Computed values

[r2SCAN+rVV10] Pm-3m ScPd3(100) on P63/mmc Ti2AlN(0001): work of separation = 4.74 J/m², shortest film–substrate distance = 2.38 Å, Φ(ScPd₃) − Φ(Ti₂AlN) = -0.100 eV